Computed values

Calculations on Sn2ZnCdAs4 (space group I-4) with HSE06 hybrid DFT yield a computed band gap of 0.5 eV.

Calculations on MnCoCuTe3 (space group P21/m) with HSE06 hybrid DFT yield a computed band gap of 0.0 eV.

Calculations on CrBF4Cl (space group C2/m) with HSE06 hybrid DFT yield a computed band gap of 4.4 eV.

With HSE06 hybrid DFT, we obtain for MgNiCm2O6 (space group R-3) a computed band gap of 2.8 eV.